Simulation summary

Within DFT (LDA), an aluminum-on-silicon substitution in Sn<sub>3</sub>Zr<sub>5</sub>Si (space group P6<sub>3</sub>/mcm) (1 in 4) (remark: doubtful: it includes the strain energy of another functional's geometry) is found to have a substitution energy of 1.10 eV.
Within DFT-PBEsol, a scandium-on-hafnium substitution (site 2 of 4) in Hf<sub>7</sub>C<sub>3</sub> (space group R-3m) (1 in 28) is found to have a substitution energy of 0.88 eV.
Within PET-OMat-S (machine-learned potential), a tin-on-aluminum substitution (next to 6 Al and 6 Ga) in Al<sub>3</sub>Ga<sub>2</sub> (space group R-3m) (1 in 21) is found to have a substitution energy of 0.34 eV.
Within WC, a phosphorus-on-arsenic substitution in SC16 gallium arsenide (space group Pa-3) (1 in 16) (remark: doubtful: it includes the strain energy of another functional's geometry) is found to have a substitution energy of -0.08 eV.